Computed values

rev-vdW-DF2 predicts that beta-MoB (+3.6% (100) biaxial strain) has a N(E) within ~0.2 eV of E_F of 0.490 states/eV per atom, an average Fermi velocity of 5.582 10⁵ m/s, an energy relative to the unstrained structure of 46.66 meV atom⁻¹ and an average in-plane stress (σ_xx + σ_yy)/2 (tensile > 0) of 18.91 GPa.

DFT (LDA) predicts that VRuIrGa (space group F-43m) (at 1.5 GPa) has a N(E) within ~0.2 eV of E_F of 1.120 states/eV per atom, an average Fermi velocity of 1.719 10⁵ m/s, a near-E_F spin polarization of 57.81 % and a maximum site-projected spin moment of 0.682 μ_B.

DFT-PBEsol predicts that Ta2TiMoSi4 (space group Pmm2) has a N(E) within ~0.2 eV of E_F of 0.458 states/eV per atom, a Voigt–Reuss–Hill shear modulus of 55.44 GPa, a Young's modulus E in the Hill approximation of 151.2 GPa, a Voigt-Reuss-Hill Poisson ratio ν_VRH of 0.364, a speed of sound (longitudinal, polycrystalline) of 5.510 km s⁻¹ and a polycrystalline shear wave velocity of 2.551 km s⁻¹.

r2SCAN+SOC predicts that Ti2ZnN (space group #194) has a N(E) within ~0.2 eV of E_F of 0.491 states/eV per atom.

DFT-PBEsol predicts that SiB (space group #160) has a N(E) within ~0.2 eV of E_F of 0.237 states/eV per atom, an average Fermi velocity of 12.47 10⁵ m/s, a polarization-averaged intraband plasma energy of 10.41 eV, a bare in-plane plasma frequency ω_p,ab of 10.41 eV, an unscreened plasma frequency along c of 10.42 eV and a ρ × λ (directional average) of 6.218 10⁻¹⁶ Ω m².

WC predicts that ScPtCu (space group #107) has a N(E) within ~0.2 eV of E_F of 0.530 states/eV per atom and an average Fermi velocity of 4.289 10⁵ m/s.

HSE12+SOC gives LaScZn4 (space group #191) a N(E) within ~0.2 eV of E_F of 0.485 states/eV per atom.

DFT-r2SCAN gives Zr3Ti3Ge2Si (space group #189) a N(E) within ~0.2 eV of E_F of 0.562 states/eV per atom.

HSE12 predicts that LaYBi2 (space group #166) (+1% (10-10) biaxial strain) has a N(E) within ~0.2 eV of E_F of 0.079 states/eV per atom, an energy relative to the unstrained structure of 2.110 meV atom⁻¹ and an average in-plane stress (σ_xx + σ_yy)/2 (tensile > 0) of 0.984 GPa.

DFT-r2SCAN gives MgZr2C (space group #194) a N(E) within ~0.2 eV of E_F of 0.717 states/eV per atom.

DFT-HSE06 predicts that Ta2Ru (space group #123) has a N(E) within ~0.2 eV of E_F of 0.517 states/eV per atom.

r2SCAN+D3(BJ) predicts that B1 NbC has a N(E) within ~0.2 eV of E_F of 0.347 states/eV per atom, an average Fermi velocity of 8.518 10⁵ m/s, a polarization-averaged intraband plasma energy of 7.721 eV and a ρ × λ (directional average) of 7.125 10⁻¹⁶ Ω m².

optB88-vdW predicts that BaLaNi2Ru2Ge4 (space group C222) has a N(E) within ~0.2 eV of E_F of 0.621 states/eV per atom.

BLYP predicts that NiAuIn (space group #74) has a N(E) within ~0.2 eV of E_F of 0.381 states/eV per atom.

WC gives Si2CGe (space group P-4m2) a N(E) within ~0.2 eV of E_F of 0.093 states/eV per atom.

SCAN predicts that Ba2Pb2P2O (space group #139) has a N(E) within ~0.2 eV of E_F of 0.129 states/eV per atom.

DFT-HSE06 gives Ni2AuSn2 (space group #156) (under 9 GPa) a N(E) within ~0.2 eV of E_F of 0.278 states/eV per atom.

MS1 predicts that fluorite-type PtAl2 (space group #225) (uniaxial strain ε = -2.4% along [111]) has a N(E) within ~0.2 eV of E_F of 0.383 states/eV per atom, an average Fermi velocity of 10.10 10⁵ m/s, an energy relative to the unstrained structure of 4.245 meV atom⁻¹ and a uniaxial tensile stress (negative in compression) of -3.248 GPa.

r2SCAN+rVV10 gives CaYNi2 (space group #123) (constrained to the CaYPt2 lattice) a N(E) within ~0.2 eV of E_F of 0.592 states/eV per atom and an average Fermi velocity of 4.634 10⁵ m/s.

DFT-r2SCAN predicts that Ti3Ru4Pt (space group Pmmm) has a N(E) within ~0.2 eV of E_F of 0.595 states/eV per atom.

DFT (LDA) predicts that VP4 (space group #12) has a N(E) within ~0.2 eV of E_F of 0.335 states/eV per atom, a polarization-averaged intraband plasma energy of 3.767 eV and a ρ × λ (directional average) of 17.86 10⁻¹⁶ Ω m².

DFT (LDA) predicts that Mg6AlSn (space group #38) has a N(E) within ~0.2 eV of E_F of 0.339 states/eV per atom.

revTPSS predicts that Zr2TaN3 (space group Immm) (on the lattice of Zr2VN3) has a N(E) within ~0.2 eV of E_F of 0.349 states/eV per atom.

MS-PBEl gives HfMoGe2 (space group #44) a N(E) within ~0.2 eV of E_F of 0.830 states/eV per atom and an average Fermi velocity of 2.462 10⁵ m/s.

WC predicts that NbTiMo2 (space group #44) (constrained to the NbWMo2 lattice) has a N(E) within ~0.2 eV of E_F of 0.916 states/eV per atom and an average Fermi velocity of 4.091 10⁵ m/s.

r2SCAN+rVV10 predicts that CaNi2B2 (space group #15) has a N(E) within ~0.2 eV of E_F of 0.232 states/eV per atom.

LAK gives Mo2ZrN (space group Cmmm) (on the lattice of Hf2ZrN) a N(E) within ~0.2 eV of E_F of 0.927 states/eV per atom and an average Fermi velocity of 2.900 10⁵ m/s.

N12 gives TiTa2 (space group #139) a N(E) within ~0.2 eV of E_F of 1.852 states/eV per atom, an average Fermi velocity of 3.398 10⁵ m/s, a polarization-averaged intraband plasma energy of 6.699 eV, a bare in-plane plasma frequency ω_p,ab of 7.076 eV, an unscreened plasma frequency along c of 5.873 eV and a ρ × λ (directional average) of 4.539 10⁻¹⁶ Ω m².

DFT-HSE06 gives HfPtPdAg (space group I-4m2) a N(E) within ~0.2 eV of E_F of 0.292 states/eV per atom, an average Fermi velocity of 6.931 10⁵ m/s, a Voigt–Reuss–Hill shear modulus of 76.52 GPa, a Young's modulus E in the Hill approximation of 201.4 GPa, a second-order elastic constant C11 of 237.5 GPa and a second-order elastic constant C12 of 143.2 GPa.

DFT-PBEsol gives CsIn5Bi2 (space group #156) (remark: doubtful) a N(E) within ~0.2 eV of E_F of 0.548 states/eV per atom.

WC predicts that In2TeSe (space group #99) has a N(E) within ~0.2 eV of E_F of 0.413 states/eV per atom and an average Fermi velocity of 8.886 10⁵ m/s.

DFT-PBEsol gives Sn7C (space group #6) a N(E) within ~0.2 eV of E_F of 0.220 states/eV per atom.